Simulation summary

formula  space group  system  theory  remark  result  experiment
NiPtGeSi  Pmc21  -  MACE-MPA-0 (machine-learned potential)  -  mean atomic volume 14.4 Å3/atom  -
ordered Hf0.5Zr0.5  P-6m2  -  PET-MAD-S 1.6 (machine-learned potential)  -  mean atomic volume 23.0 Å3/atom  -
AlAg3(100) surface  Pmmn  thickness t = 4.6 Å  LDA  doubtful  density of states within about 0.2 eV of the Fermi energy 0.464 states/eV per atom  -
ZnPd2La(10-10) surface  P63/mmc  thickness t = 7.6 Å  PBEsol  -  density of states within about 0.2 eV of the Fermi energy 0.571 states/eV per atom  -
Al2InP2As  P3m1  -  PBE  doubtful: it includes the strain energy of another functional's geometry  formation energy -0.43 eV atom⁻¹  -
Ni(110) surface  -  thickness t = 3.7 Å  PBEsol  doubtful: it includes the strain energy of another functional's geometry  surface energy σ 3.13 J/m²  Ni (Fm-3m): mean surface energy 1.9 J/m²
ordered NaMnAs0.5Sb0.5  P4mm  tin atom occupying an antimony lattice site, 1/4 substitution  LDA  not the ground state  density of states within about 0.4 eV of the Fermi energy 0.685 states/eV per atom; spin polarization ratio near the Fermi energy -8.60 %; net spin magnetisation per cell 18.68 μB; maximum site-projected spin moment 2.628 μB  -
ScInGeSiO7  P1  -  SevenNet-l3i5 (machine-learned potential)  -  formation energy -2.39 eV atom⁻¹  -
GeSi2N4  Pm  carbon atom occupying a nitrogen lattice site (site 4 of 8), x_C = 6.25%  HSE06@PBE  -  calculated largest energy gap near the Fermi level 2.863 eV; calculated gap between the highest occupied and lowest unoccupied levels 1.967 eV; net spin magnetisation per cell 1 μB; maximum site-projected spin moment 0.234 μB  -
RbSO2F  P21/m  (001) surface, 20.4 Å film  PBE+D3(BJ)  -  ionization potential 6.28 eV  -
WGeSi  I4mm  -  PBE  -  cell parameter a 3.286 Å; c 8.078 Å; mass density 10.83 g/cm3; mean nearest-neighbour (NN) spacing 2.645 Å; smallest interatomic separation 2.642 Å  -
In6TeSe3S2  -  isolated sheet  PBEsol  -  cell parameter a 6.917 Å; thickness between the outermost atoms 5.533 Å  -
TaSeTe  P-6m2  Nb substituting for Ta (next to 6 Te), 1 in 8  rev-vdW-DF2  doubtful  density of states within about 0.4 eV of the Fermi energy 0.764 states/eV per atom  -
HfMoN2  P-6m2  (11-20) surface, 7.4 Å film  PBEsol  -  density of states within about 0.2 eV of the Fermi energy 0.666 states/eV per atom  -
GaScMgO4  R3m  -  HSE06  -  calculated bandgap energy 4.98 eV  -
BiSbS3  Cm  -  LDA  -  calculated minimum direct band gap 0.223 eV  -